DFT results

formula	symmetry	method	refractive index at long wavelengths	electronic permittivity	refractive index at 589 nm	birefringence at long wavelengths	birefringence at 589 nm	onset of direct absorption at 1 per μm [eV]
Ba2SrAl2As4	C2/m, No. 12	r²SCAN+rVV10 shifted to the HSE06 gap	3.02	9.10	3.67	0.163	0.734	1.20